## Ir<sub>2</sub>LaSrGe<sub>4</sub> (space group Amm2)
r2SCAN+SOC results
density of states within about 0.2 eV of the Fermi energy: 0.456 states/eV per atom

## tin(II) oxide (SnO) (space group Pca2<sub>1</sub>), Sn-site Cu, 1 out of 16
DD-PBE0 results
remark: doubtful
calculated largest energy gap near the Fermi level: 1.375 eV
lab value: undoped SnO (P4/nmm): band gap = 0.7 eV (indirect, approximate)

## (101) Co2NdAs2 surface (space group I4/mmm), 3.7 Å thick film
PBEsol+DMFT results
remark: 4f levels left out
calculated energy gap: 0.00 eV

## Co<sub>7</sub>Zr<sub>4</sub>Ge<sub>3</sub>Si<sub>3</sub> (space group R3m), neutral Co-site vacancy (12-fold site), 34 atoms per supercell
DFT (LDA) results
remark: doubtful: the average over energy may be far from the value at the Fermi level itself, and can even change the other way
density of states within about 0.4 eV of the Fermi energy: 0.550 states/eV per atom

## Mn5Co6Si (space group Immm), neutral O interstitial, 24-atom cell
DFT-r2SCAN results
density of states within about 0.4 eV of the Fermi energy: 0.572 states/eV per atom
spin polarization around the Fermi energy: 66.22 %
M<sub>tot</sub> per cell: 42.11 μ_B
maximum spin magnetic moment on a single atom: 3.318 μ_B

## GaCuNiLa (11-20) (space group R3m), t<sub>film</sub> = 6.3 Å
HSE12s results
calculated energy gap: 0.00 eV

## Pt<sub>4</sub>Co<sub>2</sub>Cu<sub>3</sub> (space group C2/m)
DFT-PBEsol results
average volume per atom: 13.0 Å³/atom

## FrRbK2Cl4 (space group #10)
DFT-PBEsol results
average volume per atom: 34.8 Å³/atom

## Co<sub>2</sub>TiSe<sub>3</sub> (space group P2<sub>1</sub>/m)
r2SCAN+rVV10 results
density of states within about 0.4 eV of the Fermi energy: 0.395 states/eV per atom
spin polarization around the Fermi energy: -66.59 %
maximum spin magnetic moment on a single atom: 1.860 μ_B

## Pd6Cu3AgSb2 (space group Cm)
DFT-HSE06 results
enthalpy of formation: -0.38 eV atom⁻¹

## InPd<sub>3</sub>Mg<sub>4</sub> (space group P4/mmm), Mg-site Ag, 1 out of 16
DFT-r2SCAN results
substitution energy E<sub>sub</sub>: 0.69 eV

## GaPtBa (100) (space group P4/nmm), t<sub>film</sub> = 11.6 Å
r2SCAN+SOC results
calculated energy gap: 0.00 eV